Computed values

AlTaO₄(010) (Pbcn) contacted by YSi(010) (Cmcm), fit 2 by r2SCAN+rVV10 with HSE06 band edges (remark: this method failed a lab check: a barrier's change between two metals on one substrate) → electron barrier 0.262 eV, hole barrier 4.72 eV
Ru on BP(001) by r2SCAN with HSE06 band edges (remark: this method failed a lab check: a barrier's change between two contacts on one III–V crystal; this method failed a lab check: a barrier's change between two nitrides or other such compounds on Si or Ge) → electron barrier 1.23 eV, hole barrier 0.717 eV
Ge₂As₂Te₅(0001) (P3̄m1) contacted by Ag(110) (Fm3̄m) by r2SCAN+rVV10 with HSE06 band edges (remark: this method failed a lab check: a barrier's change between two metals on one substrate) → electron barrier -0.0616 eV, hole barrier 0.513 eV
CdZnTe₂(112) (P4̄m2) [zincblende (110)] contacted by Ho(0001) (P6₃/mmc) by r2SCAN+rVV10 with HSE06 band edges (remark: this method failed a lab check: a barrier's change between two metals on one substrate; 4f levels left out) → electron barrier 0.387 eV, hole barrier 1.14 eV
SiO₂(001) (P4₁2₁2) contacted by Nb₃Sn(100) (Pm3̄n) by r2SCAN+rVV10 with HSE06 band edges (remark: this method failed a lab check: a barrier's change between two metals on one substrate) → electron barrier 2.99 eV, hole barrier 4.56 eV
Fm-3m LaSe(100) on F-43m CdTe(100) by r2SCAN+rVV10 with HSE06 band edges (remark: this method failed a lab check: a barrier's change between two metals on one substrate) → electron barrier -0.339 eV, hole barrier 1.63 eV
BN(110) (F4̄3m) contacted by Ta(100) (Im3̄m) by r2SCAN+rVV10 with HSE06 band edges (remark: this method failed a lab check: a barrier's change between two metals on one substrate) → electron barrier 3.00 eV, hole barrier 2.79 eV
BaTiO₃(100) (P4mm) contacted by HfN(100) (Fm3̄m) by r2SCAN+rVV10 with HSE06 band edges (remark: this method failed a lab check: a barrier's change between two metals on one substrate) → electron barrier -0.00657 eV, hole barrier 3.29 eV
P6422 TaSi2(0001) on R3m InSe(0001) by r2SCAN+rVV10 with HSE06 band edges (remark: this method failed a lab check: a barrier's change between two metals on one substrate) → electron barrier -0.105 eV, hole barrier 1.23 eV
Pm-3m VIr3(110) on P63mc AlN(11-20) by r2SCAN+rVV10 with HSE06 band edges (remark: this method failed a lab check: a barrier's change between two metals on one substrate) → electron barrier 3.25 eV, hole barrier 2.40 eV
Li₃P(0001) (P6₃/mmc) contacted by Ag(111) (Fm3̄m), fit 2 by r2SCAN+rVV10 with HSE06 band edges (remark: this method failed a lab check: a barrier's change between two metals on one substrate) → electron barrier 0.296 eV, hole barrier 0.989 eV
InGaN₂(100) (Pmc2₁) [wurtzite (11-20)] contacted by ScPd₃(100) (Pm3̄m) by r2SCAN+rVV10 with HSE06 band edges (remark: this method failed a lab check: a barrier's change between two metals on one substrate) → electron barrier 0.381 eV, hole barrier 1.21 eV
Mo(110) coating on β-gallia-type Al₂O₃(100) by r2SCAN+rVV10 with HSE06 band edges → electron barrier 2.18 eV
Ca₃SnO(110) (Pm3̄m) contacted by HoMg(110) (Pm3̄m) by r2SCAN+rVV10 with HSE06 band edges (remark: this method failed a lab check: a barrier's change between two metals on one substrate; 4f levels left out) → electron barrier 0.529 eV, hole barrier -0.288 eV
CuGaTe₂(110) (I4̄2d) contacted by NiSi(001) (Pnma) by r2SCAN+rVV10 with HSE06 band edges (remark: this method failed a lab check: a barrier's change between two metals on one substrate) → electron barrier 0.742 eV, hole barrier 0.457 eV
Cmcm NiB(010) on Fm-3m CaTe(100) by r2SCAN+rVV10 with HSE06 band edges (remark: this method failed a lab check: a barrier's change between two metals on one substrate) → electron barrier 0.807 eV, hole barrier 1.22 eV
HgI₂(001) (P4₂/nmc) contacted by Al(100) (Fm3̄m), fit 2 by r2SCAN+rVV10 with HSE06 band edges (remark: this method failed a lab check: a barrier's change between two metals on one substrate) → electron barrier 0.169 eV, hole barrier 1.60 eV
CaHI(001) (P4/nmm) contacted by In(101) (I4/mmm) by r2SCAN+rVV10 with HSE06 band edges (remark: this method failed a lab check: a barrier's change between two metals on one substrate) → electron barrier 1.10 eV, hole barrier 2.81 eV
AlGaAs₂(112) (P4̄m2) [zincblende (110)] contacted by LaBi(100) (Fm3̄m) by r2SCAN+rVV10 with HSE06 band edges (remark: this method failed a lab check: a barrier's change between two metals on one substrate) → electron barrier 0.908 eV, hole barrier 0.842 eV
YSi/InAlAs₂(001) stack by r2SCAN with HSE06 band edges (remark: this method failed a lab check: a barrier's change between two contacts on one III–V crystal; this method failed a lab check: a barrier's change between two nitrides or other such compounds on Si or Ge) → electron barrier 0.303 eV, hole barrier 1.06 eV
Fddd TiGe2(010) on P21/m ZrS3(001) by r2SCAN+rVV10 with HSE06 band edges (remark: this method failed a lab check: a barrier's change between two metals on one substrate) → electron barrier 0.173 eV, hole barrier 1.79 eV
MgSe(100) (Fm3̄m) contacted by Ru(0001) (P6₃/mmc), fit 2 by r2SCAN+rVV10 with HSE06 band edges (remark: this method failed a lab check: a barrier's change between two metals on one substrate) → electron barrier 0.245 eV, hole barrier 2.29 eV
SrO/GaN gate stack by r2SCAN with hybrid band edges (remark: a learned potential made the glass; this method failed a lab check: barrier for electrons) → electron barrier 0.857 eV
MnO(100) (Fm3̄m) contacted by Au(110) (Fm3̄m) by r2SCAN+rVV10 with HSE06 band edges (remark: this method failed a lab check: a barrier's change between two metals on one substrate) → electron barrier 1.47 eV, hole barrier 1.54 eV
Mo(110) on TiO2(101) (rutile structure) by r2SCAN+rVV10 with HSE06 band edges → electron barrier 0.506 eV
AlGaAs₂(100) (P4̄m2) [zincblende (110)] contacted by TaIr₃(110) (Pm3̄m) by r2SCAN+rVV10 with HSE06 band edges (remark: this method failed a lab check: a barrier's change between two metals on one substrate) → electron barrier 0.934 eV, hole barrier 0.816 eV
In(101) coating on AlF₃(101̄0) by r2SCAN+rVV10 with HSE06 band edges → electron barrier 1.70 eV
V/Si(110) stack by r2SCAN with HSE06 band edges → electron barrier 0.450 eV, hole barrier 0.669 eV; vs observed: V on Si: Schottky barrier for electrons 0.7 eV (n-type)
SiGe(110) (F4̄3m) contacted by MoB(001) (I4₁/amd), fit 2 by r2SCAN+rVV10 with HSE06 band edges (remark: this method failed a lab check: a barrier's change between two metals on one substrate) → electron barrier 0.606 eV, hole barrier 0.402 eV
Cu/AlGaSb₂(110) stack by r2SCAN with HSE06 band edges (remark: this method failed a lab check: a barrier's change between two contacts on one III–V crystal; this method failed a lab check: a barrier's change between two nitrides or other such compounds on Si or Ge) → electron barrier 0.409 eV, hole barrier 0.439 eV
monolayer phosphorene on HfN(100) by r2SCAN+rVV10 with HSE06 band edges (remark: this method failed a lab check: a barrier's change between two contacts, against spectra) → electron barrier 0.150 eV, hole barrier 1.37 eV
K/Ge(110) stack by r2SCAN with HSE06 band edges → electron barrier 0.652 eV, hole barrier 0.000242 eV